First-principles data

Task: estimate the HISS result for oxygen vacancy (V_O) in low-density amorphous InGaZnO4 (ρ = 5.24 g/cm³) (site average) (remark: a learned potential made the glass; not checked against measurements).
Answer: transition level below conduction band (+2/0) 0.47 eV